Crystal, Symmetry, System, Method, Remark, Surface energy [J/m2]
LaB5C, P4mm, (111) surface, r2SCAN, -, 0.88
monoclinic Ca3Mg7Pt4 (40-1), "C2/m, no. 12", -, r2SCAN, -, 0.89
orthorhombic BiMoO4 (131), "Cmcm, no. 63", -, r2SCAN, -, 0.98
Bi3SbS6, P21/m, (20-1) surface, r²SCAN+D4, -, 0.32
MoCd11As24, P2, (001) surface, r²SCAN+rVV10, -, 0.58
tetragonal NbPd2Pt (112), "I4/mmm, no. 139", -, r2SCAN, -, 1.91
B16SbAs8P7, I-4, (100) surface, r2SCAN, -, 2.00
ZnIn2PbP4, I-42m, (103) surface, r2SCAN, -, 0.74
ZrTi2Ge, P42/n, (110) surface, r2SCAN, -, 1.69
tetragonal N3Sc2Ti (001), "I4/mmm, no. 139", -, r²SCAN+rVV10, -, 1.54
rhombohedral Hf3O (11-20), "R-3c, no. 167", -, r2SCAN, -, 2.10
Hg2O7Ru2 pyrochlore (111), -, -, r2SCAN, -, 1.03
rhombohedral AuPSi (01-15), "R3m, no. 160", -, r2SCAN, may be polar, 0.95
Li2ZnSnS4, Pc, (010) surface, r²SCAN+rVV10, -, 0.46
trigonal As2SSc3 (10-12), "P-3m1, no. 164", -, r2SCAN, -, 0.69
Pb15TiO17, Pmm2, (011) surface, r2SCAN, may be polar, 0.25